First-principles data

A surface Mo atom (bonded to O and 10 Mo, and to C of the adsorbate; 1.1 Å below the adsorbate-free surface's top heavy atom; one of 2 alike) beside the adsorbed product of the step InMe3 → InMe2* + Me* on Mo(110) surface with a 1/2 ML (2×1) oxygen overlayer in threefold sites (adsorbed at an areal density of 0.89/nm²) was studied in RPBE ΔSCF on r2SCAN+rVV10 geometries (remark: its lab check passed, but had no case like this; the product may have lower forms), where its Mo 3d5/2 binding energy (referenced to the Fermi level, calibrated to one measured line) equals 228.06 eV and its Mo 3d5/2 BE shift from the substrate signal equals 0.16 eV. Within RPBE, a single Ag atom adsorbed on Cu(110) at a biaxial strain of −3% (remark: not checked against measurements) is found to have an E_a for hopping along the fast-diffusion direction of 0.232 eV, a hopping diffusion barrier along the second easiest direction of 0.649 eV and an adatom–surface atom exchange barrier, E_ex of 0.293 eV.